Simulation summary

single K adatom on the Cu(100) surface; RPBE (remark: the same calculation in r2SCAN+rVV10 missed its lab check on metal adatoms); atomic adsorption energy with respect to the isolated atom (negative means binding): -1.738 eV